Computed values

Calculations on Hf₃ZnN (Cmcm) with r2SCAN+rVV10 yield a spectral bandwidth of optical hyperbolicity of 0.00 eV, a CIELAB chroma C*_ab of 5, a CIELAB L* of 75, a red–green coordinate a* of -2, a yellowness (b*) of 5 and a minimum plasma energy over polarizations of 2.70 eV. With HSE06 hybrid DFT, we obtain for Bi2ScGaO6 (R3) a calculated band-gap energy of 4.41 eV.